First-principles data

We ran r2SCAN on an O atom (bonded to 1 In, 1 Ga and 1 Zn; 3.99 Å from the defect) at interstitial H (charge +1; as a hydroxyl; nearest metals Zn at 2.3 Å, Zn at 2.5 Å, In at 2.5 Å, In at 2.6 Å and In at 2.8 Å) in glassy InGaZnO4 (remark: such values missed their lab check; a learned potential made the glass) and found that its electric quadrupole coupling constant C_Q of the O-17 nucleus is 4.49 MHz and its electric field gradient asymmetry parameter is 0.85. We ran LAK on r²SCAN geometries on an O atom (bonded to 2 In and 1 Ga; to 3 In and 1 Ga without the defect; 2.12 Å from the defect) at an O vacancy (charge +2; the missing O was bonded to 2 In and 1 Ga; nearest metals In at 2.1 Å, In at 2.7 Å, Ga at 3.0 Å, Ga at 3.1 Å and Ga at 3.2 Å) in amorphous In-Ga oxide (In:Ga = 1:1) (remark: such values missed their lab check; a learned potential made the glass; includes a lasting rearrangement of the glass) and found that its electric quadrupole coupling constant C_Q of the O-17 nucleus is 4.34 MHz.